{"compound": "WCuBa2O6", "space_group": "I4/mmm", "system": "neutral O vacancy (5-fold site), 30-site supercell", "method": "PBE0", "remark": "doubtful", "computed widest gap near the Fermi level [eV]": 0.302, "computed gap between filled and empty levels [eV]": 0.000}
{"compound": "tetragonal scheelite VBiO4", "space_group": "I4_1/a", "method": "DD-r²SCANH", "computed widest gap near the Fermi level [eV]": 3.539, "computed gap between filled and empty levels [eV]": 3.539}
{"compound": "beta-Al2TiO5", "space_group": "Cmcm", "system": "Ni substituting for Al, 1 in 12", "method": "r²SCAN", "remark": "doubtful", "computed widest gap near the Fermi level [eV]": 1.347}
{"compound": "thortveitite (Sc2Si2O7)", "space_group": "C2/m", "method": "LDA", "computed widest gap near the Fermi level [eV]": 4.263, "computed gap between filled and empty levels [eV]": 4.263}